crystal; space group; functional; remark; net magnetic moment [μB per atom]
Y3Sc4Pb3C2; I4/mmm; DFT-r2SCAN; -; 0.00
Ti2W4Tc; I4/mmm; DFT-r2SCAN; -; 0.00
ordered Sr1.5Ca0.5TlN; Amm2; rev-vdW-DF2; -; 0.00
Pr4O5Se; Pm; DFT-r2SCAN; 4f moments left out; 0.00
tin dioxide (SnO2); Pnma; r2SCAN+rVV10; -; 0.00
thallium calcium bromide (TlCaBr3); Cmcm; r2SCAN+rVV10; -; 0.00
thallium hexafluorogermanate (Tl2GeF6); Fm-3m; DFT-r2SCAN; -; 0.00
BaCaPd; Pnma; DFT-r2SCAN; -; 0.00
Cs2Nb2OSe5; P21; r2SCAN+rVV10; -; 0.00
RbTeO2F; P21/m; DFT-r2SCAN; -; 0.00
CaTaN2; R-3m; r2SCAN+rVV10; -; 0.00
H3BO3; P-1; r2SCAN+rVV10; -; 0.00
ReAgAl; P4/nmm; DFT-PBE; -; 0.00
LiSrH2I; Cmcm; DFT-r2SCAN; -; 0.00
Hf2AsTe4Br; Pmm2; rev-vdW-DF2; -; 0.00
Li2Ni5FeO8; Cmmm; r2SCAN+U; the magnetic order is undecided; 0.38
O3-lithium titanium disulfide; -; DFT-r2SCAN; -; 0.00
CuNbSe2; P63mc; r2SCAN+rVV10; -; 0.00
Nb4VTe4; I4/m; DFT-r2SCAN; -; 0.00
Li2CuSi; F-43m; DFT-r2SCAN; -; 0.00
NiCd4; Im-3m; DFT-r2SCAN; -; 0.00
LiSbSiO5; Cc; DFT-r2SCAN; -; 0.00
LiSrFe4Si4; P4/mmm; DFT-r2SCAN; -; 0.69
ordered Mg0.5Zn0.5SnO3; R3; DFT-HSE06; -; 0.00